Simulation summary

HSE06 gives CaLaCu2O4 [Pmma] a calculated band gap of 2.7 eV.

r2SCAN gives ScHfSi [P4/nmm] a net magnetic moment μ of 0.0 μB/atom.

r2SCAN predicts that BaCo4N2 [P-1] has a formation enthalpy of -0.1 eV per atom.

r2SCAN predicts that MgMn2GaGe2 [P4mm] has a stabilisation energy of non-collinear magnetic order with respect to the lowest-energy collinear order of 35.0 meV per magnetic atom, an energy lowering due to spin noncollinearity with the structure frozen of 25.8 meV per magnetic atom, an E(lowest coplanar or collinear) − E(noncoplanar) of 0.0 meV per magnetic atom, a stabilization energy of the most stable spin configuration found, collinear or not, relative to the trial's own configuration of 35.0 meV per magnetic atom and an energy of the FM state above the lowest magnetic order (collinear or noncollinear) of 72 meV per magnetic atom.

r2SCAN predicts that Ta2CuB2 [P4/mbm] has a mass density of 13.14 g/cm3, a ΔE vs. competing phases of 159 meV per atom, a cohesive energy of 6.99 eV per atom and a Fermi-level density of states of 0.24 per eV per atom.

r2SCAN predicts that PdSiTeO6 [P312] has a calculated band gap of 2.0 eV.

r²SCAN+rVV10 predicts that Ga2O2(SeO3) [Pbcm] has a mass density of 4.48 g/cm3, a ΔE vs. competing phases of 88 meV per atom and a cohesive energy of 4.42 eV per atom.

r²SCAN+rVV10 gives Ba5Ti4Ge(BO3)10 [C2/c] a formation enthalpy of -3.0 eV per atom.

r2SCAN gives Ag12Au4Te7Se [R32] a cell volume per atom of 24 Å³ per atom.

r2SCAN gives Co12Ni10GeB6 [Fm-3m] a formation enthalpy of -0.1 eV per atom.

r2SCAN gives Ca2Fe3IrSi4 (0 0 1) [P1] a work function of 2.1 eV.

r²SCAN+rVV10 predicts that Cu3WSe5 [P-3] has a net magnetic moment μ of 0.0 μB/atom.

r2SCAN predicts that TaOsC [P3] has a cell volume per atom of 12 Å³ per atom.

r2SCAN predicts that ZnWSiN4 [Pna21] has a calculated band gap of 2.6 eV.

r2SCAN gives RbAlSiTe4 (1 3 0) [I222] a surface energy of 0.2 J/m2.

r2SCAN predicts that Zn2ScF7 [P-1] (ISPIN = 1) has a mass density of 4.24 g/cm3 and a cohesive energy of 4.54 eV per atom.